First-principles data

Ir2MoO6 in P42/mnm by Meep, on r2SCAN+U => wire-grid extinction ratio (ER) at λ = 365 nm 13.1 dB, transmission of the wire grid at 365 nm 75 %
Ag1 Ge2 P3 in Imm2, #44 by Meep, on r2SCAN => wire-grid extinction ratio (ER) at λ = 365 nm 46.3 dB, transmission of the wire grid at 365 nm 61 %
Mo1 Nb1 Si6 Ta1 in P3₁12, #151 by Meep, on r2SCAN => wire-grid extinction ratio (ER) at λ = 365 nm 65.0 dB, transmission of the wire grid at 365 nm 57 %
ScMgRuSb in F-43m by Meep, on r2SCAN with the gap of HSE06 => wire-grid extinction ratio (ER) at λ = 365 nm 49.7 dB, transmission of the wire grid at 365 nm 59 %
Nb1 P2 in C2/m, #12, gap: HSE06, wavelength: 365, period: 100, width: 30, height: 150 by Meep, on PBEsol => wire-grid extinction ratio (ER) at λ = 365 nm 58.6 dB, transmission of the wire grid at 365 nm 57 %
Nb17V6Tc8O16 in P4/mmm by Meep, on r2SCAN => wire-grid extinction ratio (ER) at λ = 365 nm 36.0 dB, transmission of the wire grid at 365 nm 66 %
Bi2 Hf4 Ir3 Pt2 Sc1 Sn2 Te1 in Cm, #8 by Meep, on r2SCAN with the gap of HSE06 => wire-grid extinction ratio (ER) at λ = 365 nm 61.1 dB, transmission of the wire grid at 365 nm 57 %
Bi1 Hf1 Rh1 in F-43m, #216 by Meep, on r2SCAN with the gap of HSE06 => wire-grid extinction ratio (ER) at λ = 365 nm 55.8 dB, transmission of the wire grid at 365 nm 57 %
ScTiCoNiAs2 in R3m by Meep, on r2SCAN with the gap of HSE06 => wire-grid extinction ratio (ER) at λ = 365 nm 49.3 dB, transmission of the wire grid at 365 nm 59 %
Bi1 Ga2 Sb2 in R3m, #160 by Meep, on r2SCAN => wire-grid extinction ratio (ER) at λ = 365 nm 37.0 dB, transmission of the wire grid at 365 nm 63 %
Co1 Rh3 Sb1 Sc3 Te3 Zr1 in Cm, #8 by Meep, on r2SCAN with the gap of HSE06 => wire-grid extinction ratio (ER) at λ = 365 nm 39.1 dB, transmission of the wire grid at 365 nm 62 %
Cu1 Ge3 Si1 in P-3m1, #164, gap: HSE06, wavelength: 365, period: 100, width: 30, height: 150 by Meep, on r2SCAN => wire-grid extinction ratio (ER) at λ = 365 nm 41.6 dB, transmission of the wire grid at 365 nm 61 %